* rhombohedral rhodium nickel silicide (Rh4NiSi2) in R-3m, (0001) slab, 13.1 Å film: r2SCAN+rVV10 (remark: doubtful: it includes the strain energy of another functional's geometry) surface energy 2.16 J/m²
* tetragonal NbEuNaKO5 in P4/nmm: PBEsol energy of formation -2.58 eV per atom
* monoclinic Zn6SeTe5 in Pm, neutral antisite zinc on the tellurium sublattice (Zn_Te) (site 5 of 5), 24-atom cell: r²SCAN mean outward shift of the defect site's first shell of neighbours -0.070 Å, largest shift of a host atom 0.144 Å
* Ca2CuO2Cl2 in I4/mmm, (100) surface, 5.7 Å film: PBEsol density of states within about 0.2 eV of the Fermi level 0.337 states/eV per atom
* monoclinic CrCuBaTeS2 in P2_1/m: r2SCAN+rVV10 (remark: doubtful: it includes the strain energy of another functional's geometry) energy of mixing from BaCuCrTe3 and BaCuCrS3 in the P21/m structure 41.70 meV/atom
* tetragonal silver gallium telluride in I-42d, arsenic atom occupying a tellurium lattice site (As_Te), 6.25% As: HSE06 calculated widest gap near the Fermi level 1.071 eV, calculated gap between filled and empty levels 0.000 eV [measured: undoped AgGaTe2 (chalcopyrite, I-42d): band gap = 1.32 eV (direct)]
* orthorhombic UBN in Cmcm, (100) slab, 7.1 Å film: r2SCAN+SOC work function 3.36 eV
* monoclinic lead cadmium telluride (Pb4CdTe5) in C2/m, (100) slab, 3.9 Å film: HISS calculated smallest direct gap 0.547 eV
* tetragonal intermetallic HfVGa in I4/mmm, tungsten atom occupying a vanadium lattice site (W_V), 1 in 10: SCAN+rVV10 (remark: doubtful: it includes the strain energy of another functional's geometry) substitution energy 0.06 eV
* monoclinic magnesium lead sulfide (MgPbS2) in C2/m, (100) slab, 14.0 Å film: PET-OMat-S (machine-learned potential) surface energy 0.14 J/m²
* delafossite silver indium oxide: HSE06 calculated widest gap near the Fermi level 1.660 eV, calculated gap between filled and empty levels 1.660 eV [measured: band gap = 2.0 eV]
* Ir2NiGe4, (001) film, about 11 Å thick (on the ordered crystal's own axes), with Co for the outermost Ir: HSE06 work function 4.67 eV
* monoclinic intermetallic AgCu2 in Cm: PBEsol density of states within about 0.4 eV of the Fermi level 0.297 states/eV per atom
* orthorhombic intermetallic Fe4GaAl3 in Pmmm, cobalt atom occupying an iron lattice site (Co_Fe) (next to 8 Al), 1 in 16: PBEsol substitution energy -0.58 eV
* tetragonal indium aluminum phosphide (InAlP2) in P-4m2: r²SCAN lattice constant a 4.014 Å, lattice constant c 5.688 Å
* trigonal barium iron tantalum oxide (Ba3FeTa2O9) in P-3m1, neutral oxygen vacancy (V_O) (next to 1 Fe and 1 Ta), 30-atom cell: HSE06 density of states within about 0.4 eV of the Fermi level 0.042 states/eV per atom, spin polarisation near the Fermi level -5.51 %, net spin moment of the cell 7.991 μB, largest spin moment on one atom 3.618 μB
* MnS2 in R-3m, sheet, 1 layer: vdW-DF2 net moment 0.98 μB per atom
* Ni2SeTe2 in P-1, (001) surface, 14.9 Å film: r²SCAN mean distance to the nearest neighbour 2.415 Å, distance between the film's outermost nuclei 13.52 Å, shortest distance between two atoms 2.316 Å
* BaCu3O4 in Cmmm: BEEF-vdW (remark: doubtful: the run may have ended in a false, metastable or unconverged electronic or spin state) largest spin moment on one atom 0.000 μB
* tetragonal intermetallic SrMg2Zn2 in I4/mmm, (100) slab, 13.3 Å film: PBEsol surface energy 0.81 J/m²
* orthorhombic LiB6C in Amm2, neutral boron vacancy (V_B) (site 2 of 5), 64-atom cell: DD-RSH-CAM calculated widest gap near the Fermi level 1.064 eV, calculated gap between filled and empty levels 1.064 eV, net spin moment of the cell 1 μB, largest spin moment on one atom 0.424 μB
* monoclinic gold copper germanide (Au8CuGe2) in C2/m, neutral interstitial copper (Cu_i), 33-atom cell: r2SCAN+SOC (remark: doubtful: the cells may differ in a second way, such as a distortion that only some of them made, so their differences needn't come from the stated change) density of states within about 0.4 eV of the Fermi level 0.302 states/eV per atom
* tetragonal intermetallic ZrTi3Au4In8 in I4/mmm: r²SCAN density 10.30 g/cm³, mean distance to the nearest neighbour 2.967 Å, lattice constant a 8.698 Å, lattice constant c 8.269 Å, mean distance from Ti to its 12 nearest neighbours 3.016 Å, mean distance from Zr to its 12 nearest neighbours 3.054 Å
* orthorhombic intermetallic Sr2CuZn7 in C222: PBEsol density of states within about 0.4 eV of the Fermi level 0.514 states/eV per atom